crystal & system & theory & remark & segregation energy at the most stable site, relative to a substitutional site in bulk Mo (negative = favorable segregation) [eV] \\
\hline
Sc in the Mo Σ17 (530)[001] symmetric tilt GB (bcc) & 0.87 nm² per solute atom & r²SCAN & this method missed its lab check & -0.48 \\
Ga at the coincidence interface of Mo(110) with O-terminated α-quartz SiO2(0001) & one solute atom per 1.19 nm², matched at 17:6 surface cells, rotated by 4.7°, SiO2 strained by -0.9% and -4.3% & RPBE & not checked against measurements; an idealized interface, with no sites tried inside the SiO2; the partner has distorted & -0.51 \\
Zr at the coincidence interface of Mo(110) with Ta-terminated WC-type TaN(0001) & one solute atom per 1.05 nm², matched at 15:14 surface cells, rotated by 0.4°, TaN strained by 1.4% and -0.7% & GGA-PBEsol & not checked against measurements; an idealized interface, with no sites tried inside the TaN & 0.08 \\